{"formula": "a Si dangling bond (backed by two O and one Si) near the interface of SiO2 on Si(110)", "case": "1.4 Å into the amorphous SiO2 from interface 1, total charge 0, reaction: Si-H + NH3 → Si-NH2 + H2", "xc": "RPBE", "remark": "one path at one site in one model; an end point may not be fully relaxed; not checked against measurements", "E_FS relative to isolated neutral passivated site + NH3(g) [eV]": 0.43}